Simulation summary

Crystal, System, Theory, Remark, Cu 2p3/2 XPS peak position on a Fermi-referenced binding-energy scale calibrated with one measured line [eV], Cu 2p3/2 BE shift from the substrate signal [eV]
uncovered (111) face of copper, "surface Cu atom (bonded to H and 9 Cu, and to Si of the adsorbate; 0.1 Å above the adsorbate-free surface's top heavy atom) beside intact adsorbed SiH3, coverage 1.14 per nm²", RPBE ΔSCF on r²SCAN+rVV10 geometries, "its lab check passed, but had no case like this", 932.99, 0.18